First-principles data

Task: estimate the PBEsol result for the H-doped Σ13 (431)[-111] symmetric tilt GB in fcc Cu (with 1.02 solute atoms per square nanometre) (remark: the same calculation in r2SCAN missed its lab check).
Answer: impurity segregation energy at its preferred segregation site, relative to its preferred site in bulk copper (negative if bound) -0.18 eV

Q: What does RPBE give for Al diffusion along the coincidence interface of Cu(111) with N-terminated WC-type TaN(0001) (periodic interface cell with 4:3 surface cells, 30° between the lattices, TaN strain -0.6% × -0.6%) (remark: the same calculation in r2SCAN missed its lab check; an idealized interface)?
A: The ΔE for moving the solute from its most stable bulk Cu site to the segregation site (negative = downhill) is -0.57 eV.